Calculated properties

Within HSEsol+SOC, the ordered Ba0.5Ca0.5AuAs (11-20) surface (space group P-3m1, trigonal) (4.5 Å slab) is found to have a calculated smallest direct gap of 1.286 eV.
the SnGe2 (1 1 0) surface (space group Imma, orthorhombic) (H-terminated 9.9 Å slab) was studied in HSE06, where its calculated smallest direct gap equals 1.688 eV.
Within PBEsol+D3(BJ), HgZn4S3Te2 (space group R3m) (remark: doubtful: the gap is so narrow that the bands may be crossed or inverted) is found to have a calculated smallest direct gap of 0.110 eV.
Within HSE06, the (110) surface of pyrite-type PbO2 (space group Pa-3) (7.6 Å film) is found to have a calculated smallest direct gap of 0.936 eV.
Within r2SCAN, the SnSi6C (0 1 0) surface (space group Cm, monoclinic) (7.3 Å slab) (remark: doubtful: the gap is so narrow that the bands may be crossed or inverted) is found to have a calculated smallest direct gap of 0.316 eV.
Within HSE06, the (110) surface of thortveitite-type Ca2As2O7 (space group C2/m) (16.6 Å film) (remark: doubtful: the cells may differ in a second way, such as a distortion that only some of them made, so their differences needn't come from the stated change) is found to have a calculated smallest direct gap of 5.656 eV.
the KZrF5 (0 0 1) surface (space group Immm, orthorhombic) (4.6 Å slab) was studied in vdW-DF2, where its calculated smallest direct gap equals 5.926 eV.
A (11-20)-oriented film of Rb4BeP2 (around 9 Å in thickness, indices relative to the ordered structure's axes, outermost Be exchanged for Cd) was studied in HSEsol, where its calculated smallest direct gap equals 0.866 eV.
Within HSE06+D3(BJ), NbTeI3 (space group P2/c, monoclinic) is found to have a calculated smallest direct gap of 1.306 eV.
Within HISS, the KCO2H (1 0 0) surface (space group Cmcm, orthorhombic) (11.7 Å slab) is found to have a calculated smallest direct gap of 7.026 eV.
The (110) surface of RbAlO2 (space group I-42d) (15.8 Å film) was studied in WC, where its calculated smallest direct gap equals 3.141 eV.
Within optPBE-vdW, the Sr2HfS4 (1 0 0) surface (space group Pbam, orthorhombic) (18.2 Å slab) is found to have a calculated smallest direct gap of 1.408 eV.
The (101) surface of Tl2SeI4 (space group I4/mmm) (11.7 Å film) was studied in HSE06, where its calculated smallest direct gap equals 2.248 eV.
the scheelite YLF (0 0 1) surface (5.3 Å slab) was studied in HSE06, where its calculated smallest direct gap equals 8.934 eV. Experiment gives bulk LiYF4 (scheelite, I41/a) a band gap of 10.3 eV (single crystal).
Within MS1, the ordered Cd0.6Hg0.4S0.4Te0.6 (0 1 0) surface (space group Cm, monoclinic) (6.6 Å slab) is found to have a calculated smallest direct gap of 1.444 eV.
Within PBE0@PBE, the vacancy-ordered double perovskite cesium hexabromostannate (1 1 1) surface (18.7 Å slab) is found to have a calculated smallest direct gap of 3.364 eV.